{"compound": "a-Si2N2O with mixed termination (1.7 NH2 + 3.4 OH + 3.4 NH per nm²)", "system": "reaction N-H* + Ru(tmm)(CO)3 → N-Ru(CO)3(tmm·H)* (Ru(tmm)(CO)3 = tricarbonyl(trimethylenemethane)ruthenium), A = 1.18 nm² per cell", "method": "rev-vdW-DF2//r2SCAN+rVV10", "remark": "not checked against measurements; its edge-sharing tetrahedra may be unusually reactive; one patch of a glass that a learned potential made; the slab has a lower form", "reaction energy (from the separated reactants to the adsorbed products) [eV]": 0.28}
{"compound": "gaseous ZnCl2(NH3)", "system": "name: amminedichlorozinc", "method": "binary-encounter-Bethe (BEB) theory on Hartree-Fock orbitals with an ωB97M-V threshold", "remark": "not checked against measurements", "total electron-impact ionization cross section at 100 eV [Å²]": 12.0, "total electron-impact ionization cross section at 200 eV [Å²]": 9.66, "total electron-impact ionization cross section at 500 eV [Å²]": 5.90, "total electron-impact ionization cross section at 1000 eV [Å²]": 3.67}